We ran HISS on H_i near the interfaces of the HfO2/SiO2/Si(001) stack (0.2 Å into the Si from interface 1, the upper (001) face of Si against SiO2, bonded to 2 Si at charge +1, bonded to 1 Si at charge -1) (remark: one site in one model; the same calculation in HSE06 missed its lab check) and found that its spacing of the (q/q−1) and (q+1/q) charge transition levels, U_eff = ε(q/q−1) − ε(q+1/q), at q = 0 is 0.45 eV.
When a Si vacancy near the interface of SiO2 on the (0001) and (000-1) faces of 4H-SiC (3.2 Å into the 4H-SiC from interface 1, the Si face, (0001), of 4H-SiC against SiO2, at a site bonded to 4 C) is calculated with r²SCAN (remark: one site in one model; the same calculation in HSE06 missed its lab check), the spacing of the (q/q−1) and (q+1/q) charge transition levels, U_eff = ε(q/q−1) − ε(q+1/q), at q = -2 is 0.67 eV and the spacing of the (q/q−1) and (q+1/q) charge transition levels, U_eff = ε(q/q−1) − ε(q+1/q), at q = -3 is 0.50 eV.
We ran HSE06 (relaxed in HSE06) on interstitial O in amorphous InGaZnO4 (at a site where it rests at charge 0 as a peroxide ion, with O bonded to Ga at 1.99 Å, Zn at 2.06 Å, In at 2.30 Å, and O bonded to Zn at 1.99 Å, Zn at 2.20 Å) (remark: a learned potential made the glass; not checked against measurements, and a related check on crystals missed; one site in one model) and found that its effective electron correlation energy (U) is -0.46 eV.
When N on O's site in amorphous In-Ga-Zn oxide (In:Ga:Zn = 3:1:2) (at an O site originally bonded to In at 2.10 Å, In at 2.18 Å, In at 2.21 Å, In at 2.27 Å) is calculated with HISS (remark: a learned potential made the glass; not checked against measurements, and a related check on crystals missed; a single hole may be bound too weakly; one site in one model; includes a lasting rearrangement of the glass), the effective electron correlation energy (U) is -0.12 eV.
We ran DD-PBE0 on an interstitial O2 molecule in amorphous In-Zn oxide (In:Zn = 5:1) (at a site beside a void where it rests at charge 0 as a triplet O2 molecule, with O bonded to In at 2.65 Å, and O bonded to In at 2.54 Å) (remark: a learned potential made the glass; not checked against measurements, and a related check on crystals missed; one site in one model) and found that its effective electron correlation energy (U) is 1.09 eV.
When a Ge vacancy near the interface of pseudomorphic Si0.5Ge0.5 on Si(001) (4.9 Å into the Si0.5Ge0.5 from interface 1, at a site bonded to 2 Ge + 2 Si) is calculated with HSE (remark: one site in one model; this method missed its lab check), the spacing of the (q/q−1) and (q+1/q) charge transition levels, U_eff = ε(q/q−1) − ε(q+1/q), at q = -1 is 0.15 eV.
We ran HSE on near-interfacial H_i defect in an a-HfO2/a-Al2O3 stack (0.3 Å into the amorphous Al2O3 from interface 2, bonded to 1 O at charge +1, bonded to 2 Hf at charge -1) (remark: one site in one model; not converged with the cell's size; its depth differs with its charge; this method missed its lab check) and found that its spacing of the (q/q−1) and (q+1/q) charge transition levels, U_eff = ε(q/q−1) − ε(q+1/q), at q = 0 is -3.83 eV.
We ran HSE06 (relaxed in HSE06) on amorphous indium gallium oxide (In:Ga = 2:1 in atomic ratio) with interstitial oxygen (at a site where it rests at charge 0 as a peroxide ion, with O bonded to Ga at 1.96 Å, Ga at 2.23 Å, and O bonded to Ga at 1.96 Å, In at 2.28 Å) (remark: a learned potential made the glass; not checked against measurements, and a related check on crystals missed; one site in one model) and found that its effective electron correlation energy (U) is -0.52 eV.
When N on O's site in amorphous In-Ga-Zn oxide (In:Ga:Zn = 1:3:2) (at an O site originally bonded to Ga at 1.86 Å, Ga at 1.87 Å, Ga at 2.19 Å, In at 2.30 Å) is calculated with HSE06 (relaxed in HSE06) (remark: a learned potential made the glass; not checked against measurements, and a related check on crystals missed; one site in one model; includes a lasting rearrangement of the glass), the effective electron correlation energy (U) is -0.71 eV.
When an O vacancy near the interface of SiO2 on the polar faces of GaN (1.8 Å into the amorphous SiO2 from interface 2, the N face, (000-1), of GaN against SiO2, at a site bonded to 1 Ga + 1 Si) is calculated with TASK (remark: one site in one model; the defect moves or rebonds away from this site; not converged with the cell's size; the same calculation in HSE06 missed its lab check), the spacing of the (q/q−1) and (q+1/q) charge transition levels, U_eff = ε(q/q−1) − ε(q+1/q), at q = +1 is -1.47 eV.
When an N vacancy near the interface of SiO2 on Si3N4 (0.7 Å into the amorphous Si3N4 from interface 1, at a site bonded to 3 Si) is calculated with HSE (remark: one site in one model; the defect moves or rebonds away from this site; this method missed its lab check), the spacing of the (q/q−1) and (q+1/q) charge transition levels, U_eff = ε(q/q−1) − ε(q+1/q), at q = 0 is -0.66 eV.
When the O-site N dopant in amorphous InGaZnO (In/Ga/Zn = 5/1/3) (at an O site originally bonded to In at 2.07 Å, Zn at 2.15 Å, In at 2.23 Å, In at 2.34 Å) is calculated with HSE (remark: a learned potential made the glass; not checked against measurements, and a related check on crystals missed; a single hole may be bound too weakly; one site in one model; may include the glass's own relaxation), the effective electron correlation energy (U) is 0.57 eV.